According to LAK, Ag3SbO4 in P-43n has an electronic DOS in a window of about ±0.4 eV centered on the Fermi energy of 0.374 states/eV per atom.
According to PET-MAD-S 1.6 (machine-learned potential), a neutral titanium antisite on the zinc site in cubic TiNbZn$_4$ in F-43m, cubic (24-atom simulation cell, with respect to the elemental phases) has an E$_{form}$ of 0.46 eV.
According to DFT-r2SCAN, an iridium-on-calcium substitution in K2NiF4-type Ca$_2$SiO$_4$ (sublattice concentration 1/10) has a calculated maximum gap around the Fermi energy of 1.992 eV and a calculated energy separation between the highest filled and lowest empty states of 1.992 eV.
According to DFT-HSE06, monoclinic In$_2$Ga$_2$N$_3$As in Cm, monoclinic has a calculated energy gap of 0.00 eV.
At the r2SCAN+rVV10 level, the (010) surface of Mn2ZrWO8 in Cmmm (3.5 Å film) (remark: not the ground state) shows a VBM depth below vacuum of 7.40 eV.
According to HISS, the (110) face of orthorhombic In$_3$As$_2$Sb in Cmc2$_1$, orthorhombic (t$_{film}$ = 13.0 Å) has an E$_{vac}$ − E$_{CBM}$ of 3.95 eV.
At the PET-OMat-S (machine-learned potential) level, hexagonal YNb$_2$B$_6$ in P6/mmm, hexagonal (remark: without LO-TO splitting) shows a highest-frequency Γ mode without LO–TO splitting of 813 cm⁻¹.
At the DFT-PBEsol level, a chlorine-on-oxygen substitution (4-fold site) in tetragonal BaCaCuBiO$_5$ in P4mm, tetragonal (sublattice concentration 1/20) (remark: doubtful) shows a net μ$_{spin}$ per cell of 0.000 μ_B.
According to DFT-PBEsol, a carbon-on-oxygen substitution (site 2 of 4) in monoclinic CaGa$_4$O$_7$ in C2/c, monoclinic (7.14% C substitution) has a net μ$_{spin}$ per cell of 2 μ_B.
According to optB86b-vdW, a neutral titanium antisite on the zinc site (next to 4 Ni and 8 Zn) in tetragonal Ti$_2$NiZn$_5$ in I4/mmm, tetragonal (32-atom simulation cell, with respect to the elemental phases) (remark: doubtful: it includes the strain energy of another functional's geometry) has an E$_{form}$ of 0.01 eV.
According to DFT-r2SCAN, a neutral iodine vacancy in tetragonal LaBi$_2$O$_4$I in P4/mmm, tetragonal (32-atom simulation cell, with respect to the elemental phases) has an E$_{form}$ of 2.55 eV.
According to G0W0+BSE, an atomically thin sheet of rhombohedral PtS$_2$ in R-3m, rhombohedral (2-layer slab) has a lowest direct exciton binding energy of 0.383 eV.